DFT results

Formula, Symmetry, System, Functional, Remark, Result
tetragonal YScGa2N4, P4mm, cell parameters taken from YScIn2N4, MACE-MPA-0 (machine-learned potential), without LO-TO splitting, highest optical phonon frequency at Γ 599 cm-1
monoclinic Y6C2NO3, C2/m, under 4 GPa, DFT (PBEsol), without LO-TO splitting, highest optical phonon frequency at Γ 570 cm-1
triclinic Mo2O2BrCl7, P1, -, r²SCAN+D3(BJ), -, atomic volume 23.8 A^3/atom
tetragonal CoRuPd2Si2, P-4m2, -, BEEF-vdW, -, net magnetic moment μ 0.28 μ_B/atom
monoclinic LaAlTa2O8, P2/m, -, r2SCAN meta-GGA, -, calculated direct band gap 2.929 eV
tetragonal Cs2GaCl5, I4mm, -, PET-OMAD-S (machine-learned potential), -, elastic tensor component C44 7.33 GPa; polycrystalline Poisson's ratio ν (Hill average) 0.301; longitudinal acoustic velocity (polycrystalline average) 2.337 km s⁻¹; polycrystalline shear wave velocity 1.247 km s⁻¹; elastic-constant Debye temperature T_D 128.9 K
ZrPt2, Immm, -, r2SCAN meta-GGA, -, formation enthalpy -1.09 eV per atom
rhombohedral VMoF6, R-3, -, r2SCAN meta-GGA, -, formation enthalpy -2.95 eV per atom
cubic In3TaS4, I-43m, -, DFT-LDA, without LO-TO splitting, highest optical phonon frequency at Γ 425 cm-1
orthorhombic Hf3NbN4, Pmmm, -, DFT (PBEsol), -, elastic-constant Debye temperature T_D 536.2 K
monoclinic CdZn3S3Te, Cm, "+3% uniaxial deformation along [100], cell otherwise fixed", DFT (PBEsol), -, strain energy 6.317 meV/atom; uniaxial stress σ (positive in tension) 2.937 GPa
V5Ir, Cmmm, -, optB86b-vdW, -, density of states within about 0.2 eV of the Fermi energy 0.799 states/eV per atom